[HSE06] germanium-I, As_{Ge}-v_{Ge} complex, at the measured lattice, charge -2, spin 1/2, about Cs symmetry, nucleus: Ge with 3 Ge at 2.48 to 2.53 Å, with the most spin, mean of 2 alike (remark: probably depends on the cell's size; sensitive to the k-mesh; the isotropic part lacks core polarization): ⁷³Ge isotropic HF parameter a = -177 MHz, anisotropic ⁷³Ge hyperfine coupling constant b (A∥ = a + 2b) = -6.68 MHz
[HSE06] rutile germanium oxide, Ni_{Ge}, charge -1, spin 1/2, about D2h symmetry, nucleus: Ge with 6 O at 1.81 to 1.92 Å, 3.43 Å from the atom with the most spin, mean of 4 alike (remark: the isotropic part lacks core polarization): ⁷³Ge isotropic HF parameter a = -3.30 MHz, anisotropic ⁷³Ge hyperfine coupling constant b (A∥ = a + 2b) = -0.26 MHz
[PBEsol on HSE06 geometries] zinc-blende Si0.5Ge0.5, Au_{Si}, an ordered alloy, charge +1, spin 1, about C1 symmetry, nucleus: Ge with 3 Si at 2.39 to 2.40 Å and 1 Au at 2.50 Å, 2.5 Å from the atom with the most spin (remark: the ground state is unsure; the isotropic part lacks core polarization): ⁷³Ge isotropic HF parameter a = -14.1 MHz, anisotropic ⁷³Ge hyperfine coupling constant b (A∥ = a + 2b) = -4.98 MHz